First-principles data

Task: estimate the PET-OMat-S+D3(BJ) (machine-learned potential) result for Sr2CdI6 [P-31m].
Answer: Voigt–Reuss–Hill shear modulus 6.10 GPa, VRH-averaged elastic modulus E 15.76 GPa, elastic stiffness constant C11 27.41 GPa, elastic stiffness constant C12 8.48 GPa, elastic stiffness constant C13 7.12 GPa and elastic stiffness constant C33 16.48 GPa